[HSE06 + spin-orbit coupling] Mg3V2O8 (R-3m), conduction-band electrons (remark: The electrons are so heavy that they may hop rather than move in bands, which the calculation assumes): S (600 K, doping 1e+18 cm⁻³) = -875 μV K⁻¹, S (600 K, doping 1e+19 cm⁻³) = -676 μV K⁻¹, S (600 K, doping 1e+20 cm⁻³) = -478 μV K⁻¹, S (600 K, doping 1e+21 cm⁻³) = -279 μV K⁻¹
[r2SCAN + spin-orbit coupling] In3SbS6 (P21/m), conduction-band electrons: S (600 K, doping 1e+18 cm⁻³) = -648 μV K⁻¹, S (600 K, doping 1e+19 cm⁻³) = -450 μV K⁻¹, S (600 K, doping 1e+20 cm⁻³) = -256 μV K⁻¹, S (600 K, doping 1e+21 cm⁻³) = -96 μV K⁻¹
[r2SCAN + spin-orbit coupling] SnTeSe4 (P2/m), conduction-band electrons (remark: The undoped crystal's own electrons and holes change the coefficient by 10 μV/K or more up to 10¹⁹ per cm³ at 300 K, up to 10²⁰ at 600 K and up to 10²⁰ at 900 K, and the second set's often at heavier doping and lower temperature too. Those values, of which some even have their sign reversed, hang on the overlap, and on giving electrons and holes the same relaxation time. r2SCAN can close a real gap. HSE06 gives these bands a gap of 0.22 eV): S (600 K, doping 1e+18 cm⁻³) = 51 μV K⁻¹, S (600 K, doping 1e+19 cm⁻³) = 37 μV K⁻¹, S (600 K, doping 1e+20 cm⁻³) = -63 μV K⁻¹
[HSE06 + spin-orbit coupling] Sn2GeF8 (C2/m), conduction-band electrons: S (600 K, doping 1e+18 cm⁻³) = -720 μV K⁻¹, S (600 K, doping 1e+19 cm⁻³) = -522 μV K⁻¹, S (600 K, doping 1e+20 cm⁻³) = -326 μV K⁻¹, S (600 K, doping 1e+21 cm⁻³) = -141 μV K⁻¹
[r2SCAN + spin-orbit coupling] Li2Pt(OH)6 (P-3), holes (remark: The holes are so heavy that they may hop rather than move in bands, which the calculation assumes): S (600 K, doping 1e+18 cm⁻³) = 841 μV K⁻¹, S (600 K, doping 1e+19 cm⁻³) = 643 μV K⁻¹, S (600 K, doping 1e+20 cm⁻³) = 444 μV K⁻¹, S (600 K, doping 1e+21 cm⁻³) = 242 μV K⁻¹
[r2SCAN + spin-orbit coupling] Ag2GeTe2S (Cmc21), conduction-band electrons (remark: The undoped crystal's own electrons and holes change the coefficient by 10 μV/K or more up to 10¹⁹ per cm³ at 600 K and up to 10²⁰ at 900 K, and the second set's often at heavier doping and lower temperature too. Those values hang on the gap, and on giving electrons and holes the same relaxation time. r2SCAN usually makes a gap too narrow. HSE06 gives these bands a gap of 0.62 eV): S (600 K, doping 1e+18 cm⁻³) = -159 μV K⁻¹, S (600 K, doping 1e+19 cm⁻³) = -203 μV K⁻¹, S (600 K, doping 1e+20 cm⁻³) = -157 μV K⁻¹, S (600 K, doping 1e+21 cm⁻³) = -79 μV K⁻¹
[HSE06 + spin-orbit coupling] Cu2WO4 (P-1), conduction-band electrons (remark: The electrons are so heavy that they may hop rather than move in bands, which the calculation assumes): S (600 K, doping 1e+18 cm⁻³) = -763 μV K⁻¹, S (600 K, doping 1e+19 cm⁻³) = -565 μV K⁻¹, S (600 K, doping 1e+20 cm⁻³) = -366 μV K⁻¹, S (600 K, doping 1e+21 cm⁻³) = -170 μV K⁻¹
[HSE06 + spin-orbit coupling] hexagonal BaTiSe3, p-type carriers: S (600 K, doping 1e+18 cm⁻³) = -33 μV K⁻¹, S (600 K, doping 1e+19 cm⁻³) = -25 μV K⁻¹, S (600 K, doping 1e+20 cm⁻³) = 47 μV K⁻¹, S (600 K, doping 1e+21 cm⁻³) = 104 μV K⁻¹
[r2SCAN + spin-orbit coupling] MgInF3 (C2/m), p-type carriers: S (600 K, doping 1e+18 cm⁻³) = 740 μV K⁻¹, S (600 K, doping 1e+19 cm⁻³) = 541 μV K⁻¹, S (600 K, doping 1e+20 cm⁻³) = 344 μV K⁻¹, S (600 K, doping 1e+21 cm⁻³) = 153 μV K⁻¹
[HSE06 + spin-orbit coupling] Be2Ge2As3P (C2), conduction-band electrons: S (600 K, doping 1e+18 cm⁻³) = -533 μV K⁻¹, S (600 K, doping 1e+19 cm⁻³) = -339 μV K⁻¹, S (600 K, doping 1e+20 cm⁻³) = -168 μV K⁻¹, S (600 K, doping 1e+21 cm⁻³) = -79 μV K⁻¹
[HSE06 + spin-orbit coupling] ZrAs2O7 (C2/c), p-type carriers: S (600 K, doping 1e+18 cm⁻³) = 767 μV K⁻¹, S (600 K, doping 1e+19 cm⁻³) = 569 μV K⁻¹, S (600 K, doping 1e+20 cm⁻³) = 371 μV K⁻¹, S (600 K, doping 1e+21 cm⁻³) = 180 μV K⁻¹
[r2SCAN + spin-orbit coupling] cubic KCdF3 (Pm-3m), p-type carriers: S (600 K, doping 1e+18 cm⁻³) = 754 μV K⁻¹, S (600 K, doping 1e+19 cm⁻³) = 556 μV K⁻¹, S (600 K, doping 1e+20 cm⁻³) = 357 μV K⁻¹, S (600 K, doping 1e+21 cm⁻³) = 160 μV K⁻¹